DFT-r2SCAN gives Ti4Co5Cu (space group P4/mmm) a formation energy of -0.20 eV per atom.
r2SCAN+SOC gives the (10-10) surface of Ti3Ir2In3 (space group P-62m) (12.6 Å thick film) a density of states within about 0.2 eV of the Fermi level of 0.535 states/eV per atom.